formula  symmetry  case  method  remark  result
tetragonal K₂SeBr₆ (potassium hexabromoselenate(IV))  P4/mnc, #128  sulfur substituting for bromine, Wyckoff position 4e at (0, 0, 0.24)  HSE  -  (-/+) thermodynamic transition level above the valence band edge 0.94 eV; (-/+) thermodynamic transition level below the conduction band edge 1.54 eV
amorphous O-Ti (33.3 at.% Ti, balance O)  -  palladium substituting for titanium, mean across sites  HSE  this method failed its lab check; a learned potential made the glass  (4-/2-) thermodynamic transition level above the valence band edge 3.59 eV; (4-/2-) thermodynamic transition level below the conduction band edge 0.65 eV